potassium thallium selenide (KTlSe3) (Cmc21, #36) / PET-MAD-S 1.6+D3(BJ) (machine-learned potential) / incompressibility: 21 GPa
Co2Cu2In2BiSb (Pm) / r²SCAN / incompressibility: 106 GPa
hafnium vanadium carbide (Hf2VC3) (P-3m1, #164) / GGA-PBEsol / incompressibility: 271 GPa
cesium strontium zinc selenide (Cs2SrZn2Se4) (C2/m, #12) / GGA-PBEsol / incompressibility: 26 GPa
Pt4Ni5PdCu2 intermetallic (I4mm, #107) / MACE-MPA-0 (machine-learned potential) / incompressibility: 200 GPa
Sc2HfRu3 intermetallic (P4/mmm, #123) / GGA-PBEsol / incompressibility: 174 GPa
Au3Zn8 intermetallic (C2/m, #12) / PET-OMat-S (machine-learned potential) / incompressibility: 92 GPa
Ti3RhPt2 intermetallic (P4/mmm, #123) / GGA-PBEsol / incompressibility: 215 GPa
SrB2C2 (I4/mcm, #140) / r²SCAN / incompressibility: 135 GPa
AuBi2As (R3m) / GGA-PBEsol / incompressibility: 72 GPa
MgV5Ru6 intermetallic (Immm, #71) / MACE-MPA-0 (machine-learned potential) / incompressibility: 230 GPa
RhIrPt2 intermetallic (F222, #22) / MACE-MPA-0 (machine-learned potential) / incompressibility: 291 GPa
ZrPt2Si2 (P4/nmm) / PET-OMat-S (machine-learned potential) / incompressibility: 177 GPa
tantalum niobium vanadium germanide (TaNbVGe2) (Pmc21, #26) / PET-OMAD-S (machine-learned potential) / incompressibility: 177 GPa
GaBiTeO6 (P312, #149) / SevenNet-l3i5 (machine-learned potential) / incompressibility: 127 GPa
Ta3NbMn2Ru6 (I4mm) / MACE-MPA-0 (machine-learned potential) / incompressibility: 213 GPa